Formula; Space group; Theory; Result; measured
Ga2Ge2Ir2RuZn; Pnna; HSE06; computed lowest direct bandgap 0.54 eV; -
CdMg3S4; P-43m; HSE06; "computed lowest direct bandgap 3.77 eV; computed electronic band gap Eg with SOC included 3.74 eV"; -
S5Sc2Sn; C2/m; HSE06; computed lowest direct bandgap 2.31 eV; -
AlAsGe2; Pmn21; r2SCANh; "computed lowest direct bandgap 1.41 eV; computed electronic band gap Eg with SOC included 1.32 eV; mass density 4.50 g/cm3; ΔE vs. competing phases 41 meV per atom"; -
Ga2As2H2ICl; P3m1; HSE06+D3; "computed lowest direct bandgap 1.43 eV; computed electronic band gap Eg with SOC included 1.09 eV; mass density 4.24 g/cm3; ΔE vs. competing phases 51 meV per atom"; -
AsGeTe; Pnna; HSE06+D3; "computed lowest direct bandgap 1.09 eV; mass density 5.65 g/cm3; ΔE vs. competing phases 44 meV per atom"; -
LaN3SrTi; C2/c; HSE06; computed lowest direct bandgap 2.93 eV; -
AsIZn2; I-42d; HSE06+D3; "computed lowest direct bandgap 2.33 eV; computed electronic band gap Eg with SOC included 2.13 eV; mass density 5.24 g/cm3; ΔE vs. competing phases 15 meV per atom"; -
Ag2SiAs2; I-42d; HSE06; "computed lowest direct bandgap 0.55 eV; computed electronic band gap Eg with SOC included 0.54 eV"; -
As2Ge2Sr; R-3m; HSE06; computed lowest direct bandgap 0.13 eV; -
Al2O4RbTl; Pmn21; HSE06; computed lowest direct bandgap 5.28 eV; -
zinc-blende beryllium selenide; F-43m; HSE06; "computed lowest direct bandgap 5.44 eV; computed electronic band gap Eg with SOC included 3.32 eV"; smallest direct gap 5.5 eV (zincblende, direct gap at zone centre), band gap 4.3 eV (adamantine, 300 K)
Na3NbO4 (sodium orthoniobate); I-43m; HSE06; computed lowest direct bandgap 5.75 eV; -
V2CO; R-3m; HSE06; computed lowest direct bandgap 0.91 eV; -
MgGa2GeN4; I-42m; HSE06; "computed lowest direct bandgap 3.43 eV; computed electronic band gap Eg with SOC included 3.43 eV"; -
AgO4Tl2V; C2/c; r2SCAN+U; "computed lowest direct bandgap 2.89 eV; computed electronic band gap Eg with SOC included 2.58 eV"; -